{"formula": "Ga2AlPSb2", "sg": "Cm, #8", "case": "substitutional arsenic impurity at the antimony site (As_{Sb}), 1/10 substitution", "xc": "HSE06 hybrid DFT", "remark": "doubtful: it includes the strain energy of another functional's geometry", "substitution energy [eV]": -0.47}
{"formula": "MgCdZn2Se4", "sg": "Cm, #8", "case": "substitutional antimony impurity at the selenium site (Sb_{Se}) (next to 1 Cd, 1 Mg and 2 Zn), 1/16 substitution", "xc": "r²SCAN+rVV10", "remark": "doubtful: it includes the strain energy of another functional's geometry", "substitution energy [eV]": 2.86}
{"formula": "Ga3NPAs", "sg": "Cm, #8", "case": "substitutional antimony impurity at the arsenic site (Sb_{As}) (site 1 of 2), 1/6 substitution", "xc": "DFT-LDA", "remark": "doubtful: it includes the strain energy of another functional's geometry", "substitution energy [eV]": 0.97}
{"formula": "CuNiIrS4", "sg": "Imma", "case": "Rh substituting for Ir, 1 in 4", "xc": "PET-MAD-S 1.6 (machine-learned potential)", "substitution energy [eV]": -0.30}